HSE12 predicts that monoclinic RbNa2Sc3S6 in Cm (remark: doubtful) has an electron effective mass of 0.79 m0.
DFT (PBEsol) predicts that monoclinic Cu2CaSnSSe3 in Cm has an electron effective mass of 0.11 m0.
DFT (PBEsol) gives cubic NaLi3TiS4 in P-43m (remark: doubtful) an electron effective mass of 1.72 m0.
r2SCAN+D4 gives orthorhombic K5H4Cl in Immm an electron effective mass of 0.63 m0.
r2SCAN+D3(BJ)-ATM predicts that trigonal SrSnF6 in P312 has an electron effective mass of 0.69 m0.
r2SCAN meta-GGA gives Rb2HOCl in P21/m an electron effective mass of 0.44 m0.
HSE06 hybrid DFT gives rhombohedral GaAsO3 in R3m an electron effective mass of 0.36 m0.
r2SCAN meta-GGA gives tetragonal Li4BaN2 in I41/amd an electron effective mass of 0.34 m0.
DFT (PBEsol) predicts that hexagonal LiBa2CuP2 in P-6m2 (remark: doubtful: the gap is so narrow that the bands may be inverted) has an electron effective mass of 0.47 m0.
WC gives trigonal TiSi2C3 in P3m1 (remark: doubtful) an electron effective mass of 0.98 m0.
WC predicts that trigonal Pb2CdSe2Te in P-3m1 has an electron effective mass of 0.21 m0.
DFT (PBEsol) gives tetragonal Na6S2Se in I4/mmm an electron effective mass of 0.26 m0.